Calculations on the gas-phase protolysis WCl5 + HCOOH → W(HCOO)Cl4 + HCl with CCSD(T)//ωB97X-D3(BJ) (remark: the same calculation in ωB97M-V missed its lab check on transition metals' reaction enthalpies; strong spin-orbit coupling is left out) yield a Δ_rH(298 K) of -32.4 kJ mol⁻¹.